DFT results

rhombohedral ordered In$_{0.5}$Al$_{1.5}$O$_{3}$ in R$\bar{3}$, ordered, space group R$\bar{3}$, 50% unlike pairs by DFT (LDA) (remark: doubtful: it includes the strain energy of another functional's geometry) → formation energy -3.10 eV/atom
orthorhombic ZrMo$_{3}$Si$_{8}$ in C222 by DFT-PBE (remark: doubtful: it includes the strain energy of another functional's geometry) → formation energy -0.41 eV/atom
orthorhombic Sr$_{2}$AuP in Cmcm by PET-MAD-S 1.6 (machine-learned potential) → formation energy -0.98 eV/atom
PtNiGeSi in P21/m by DFT (LDA) (remark: doubtful: it includes the strain energy of another functional's geometry) → formation energy -0.53 eV/atom